First-principles data

r²SCAN gives near-interface V_O, SiO₂ on Si-strained Si₀.₇₅Ge₀.₂₅(001) (0.3-Å depth into Si₀.₇₅Ge₀.₂₅ relative to interface 1, bonded to 2 Si atoms) (remark: one site in one model; shallow levels aren't counted) a stable charge state q for EF anywhere in the Si₀.₇₅Ge₀.₂₅ band gap of 0.00 e.

HSE predicts that a Si dangling bond (backed by one Ge, one O and one Si) with Sb in place of the Si near the interface of HfO2/SiO2 on Si0.75Ge0.25(001) strained to Si (0.6 Å deep in Si₀.₇₅Ge₀.₂₅, from interface 1 at its top (001) face bordering SiO₂) (remark: one site in one model; shallow levels aren't counted) has a stable charge state q for EF anywhere in the Si₀.₇₅Ge₀.₂₅ band gap of 0.00 e.

r²SCAN predicts that N on Si's site with added H near the interface of pseudomorphic Si0.75Ge0.25 on Si(001) (3.7 Å from interface 1 on the Si side) (remark: one site in one model; shallow levels aren't counted) has a stable charge state q for EF anywhere in the Si₀.₇₅Ge₀.₂₅ band gap of 0.00 e.